transition-state theory with Eckart tunneling on ωB97M-V//ωB97X-D3(BJ) gives the gas-phase reaction MoOF4 + Si(OOH)(OSiH3)3 → MoO(OOSi(OSiH3)3)F3 + HF (second reactant: a molecular model of a hydroperoxide; surface modeled: silica) (remark: not checked against measurements; another of the model's groups binds in the highest saddle, which may lie too low) a log10 k at 100 °C (high-pressure limit, k in cm³ molecule⁻¹ s⁻¹) of -21.0, a log10 k at 200 °C (high-pressure limit, k in cm³ molecule⁻¹ s⁻¹) of -20.1, a log10 k at 300 °C (high-pressure limit, k in cm³ molecule⁻¹ s⁻¹) of -19.6 and a log10 k at 400 °C (high-pressure limit, k in cm³ molecule⁻¹ s⁻¹) of -19.1.
transition-state theory with Eckart tunneling on PW6B95-D3(BJ)//ωB97X-D3(BJ) gives the gas-phase reaction Mo(CO)5 + SiH3OH → MoH(OSiH3)(CO)5 (second reactant: a molecular model of a lone silanol, in its smallest model; surface modeled: silica) (remark: not checked against measurements) a log10 k at 100 °C (high-pressure limit, k in cm³ molecule⁻¹ s⁻¹) of -26.8, a log10 k at 200 °C (high-pressure limit, k in cm³ molecule⁻¹ s⁻¹) of -24.2, a log10 k at 300 °C (high-pressure limit, k in cm³ molecule⁻¹ s⁻¹) of -22.4 and a log10 k at 400 °C (high-pressure limit, k in cm³ molecule⁻¹ s⁻¹) of -21.2.
transition-state theory with Eckart tunneling on PBE0-D3(BJ)//ωB97X-D3(BJ) predicts that the metathesis reaction SiHCl3 + SiH2I2 → SiHCl2I + SiH2ClI in the gas phase (remark: not checked against measurements) has a log10 k at 100 °C (high-pressure limit, k in cm³ molecule⁻¹ s⁻¹) of -36.0, a log10 k at 200 °C (high-pressure limit, k in cm³ molecule⁻¹ s⁻¹) of -31.5, a log10 k at 300 °C (high-pressure limit, k in cm³ molecule⁻¹ s⁻¹) of -28.6 and a log10 k at 400 °C (high-pressure limit, k in cm³ molecule⁻¹ s⁻¹) of -26.5.
transition-state theory with Eckart tunneling on r2SCAN-D4//ωB97X-D3(BJ) gives the gas-phase abstraction Cu(iPr-amd) + H → Cu(CH3CH(CH3)NC(CH3)NC(CH3)CH3) + H2 (iPr-amd: N,N'-diisopropylacetamidinate) (remark: not checked against measurements; in ωB97M-V at 300 °C it's limited by collisions, so only an upper bound; overstated, as the saddle lies below the reactants) a log10 k at 100 °C (high-pressure limit, k in cm³ molecule⁻¹ s⁻¹) of -8.7, a log10 k at 200 °C (high-pressure limit, k in cm³ molecule⁻¹ s⁻¹) of -8.6, a log10 k at 300 °C (high-pressure limit, k in cm³ molecule⁻¹ s⁻¹) of -8.6 and a log10 k at 400 °C (high-pressure limit, k in cm³ molecule⁻¹ s⁻¹) of -8.5.